With r²SCAN, we obtain for ordered Na₀.₅Li₀.₅BC (P3̄m1, no. 164) a heat of formation of -0.28 eV per atom.

With r2SCAN+D4, we obtain for ThZrIr₂Sb₂ (Pmn2₁, no. 31) a heat of formation of -1.05 eV per atom.

With r²SCAN, we obtain for strontium peroxide (I4/mmm, no. 139) an E_ST (hole) of 1.02 eV and a hole polaron level depth (ε_pol − E_VBM) of 2.88 eV.

With learned potential, on a structure that it relaxed and DFT didn't, we obtain for a VMo₂S₄(101) slab (C2/m, no. 12) a ΔE_H* (MLFF energy and relaxation, not DFT-relaxed) of 0.17 eV, a ΔE_S* (MLFF energy and relaxation, not DFT-relaxed) of 0.20 eV and an adsorption energy of H relative to that of S from a machine-learned potential, on a structure relaxed with that potential rather than DFT of -0.03 eV.

With rev-vdW-DF2, we obtain for Cs6BiTe (Amm2) a heat of formation of -0.53 eV per atom.

Calculations on zinc-blende GaAs (F-43m) with r2SCAN+rVV10 yield a calculated density of 5.34 g/cm³, an E_hull (compound itself excluded from the hull) of -441 meV/atom and an E_coh per atom of 3.49 eV per atom. As measured, GaAs (F-43m) has a density of 5.35 g/cm³ (zincblende, 300 K) and a cohesive energy of 3.26 eV per atom (printed per chemical bond, four bonds per atom pair).

With r²SCAN, we obtain for cesium lithium molybdate (F4̄3m, no. 216) a heat of formation of -2.25 eV per atom.

With r2SCAN+rVV10, we obtain for FeB-type YPt (Pnma, no. 62) a calculated density of 10.82 g/cm³, an E_hull (compound itself excluded from the hull) of -93 meV/atom, an E_coh per atom of 6.55 eV per atom and an electronic density of states at the Fermi level N(E_F) of 0.56 per eV per atom.